We ran r²SCAN on Fe₂Co₂N (space group P4/mmm) ((001)-plane biaxial strain: +1.6%) and found that its calculated band gap is 0.00 eV. We ran GGA-PBEsol on PdAu3 (space group I4/mmm) (+1.5% uniaxial strain along [001]) and found that its volume is 16.3 Å³ per atom. When ordered Mg₀.₂₅Cd₀.₂₅Zn₀.₅S (space group P3m1) ((0001)-plane biaxial strain: +1%) is calculated with GGA-PBEsol, the calculated smallest direct gap is 1.782 eV. When Pb₂CaI₆ (space group P3m1) ((0001)-plane biaxial strain: +0.75%) is calculated with PBE+D3(BJ), the mean electron mass is 0.35 electron masses. We ran SevenNet-l3i5 (machine-learned potential) on ordered Hf₀.₅Zr₀.₅O₂ (space group C2) and found that its volume is 11.5 Å³ per atom. We ran GGA-PBE on a sheet of SnPtSe2S2 and found that its ionization potential is 5.42 eV. We ran GGA-PBEsol on TlIn₃N₄ (space group P3m1) and found that its volume is 16.0 Å³ per atom. We ran r²SCAN on HfWC (space group P3m1) and found that its density of states within about 0.2 eV of the Fermi level is 0.232 states/eV per atom and its mean Fermi velocity is 2.391 10⁵ m/s.